formula; system; functional; remark; nuclear quadrupole coupling constant C_Q of ²H [MHz]; ηQ
a-InGaZnO4 (cooling rate 270 K/ps); "H atom (neighbours Ga at 1.57 Å (which has 3 O), Ga at 2.03 Å (4 O); nearest O at 2.39 and 2.60 Å) at interstitial H (charge -1; as H on metal; nearest metals Ga at 1.6 Å, Ga at 2.0 Å, In at 2.6 Å, Zn at 3.5 Å and Zn at 3.5 Å)"; DFT-r2SCAN; "such values missed their lab check, which had only other elements; a learned potential made the glass; usually not the lowest form at this charge"; 0.076; 0.25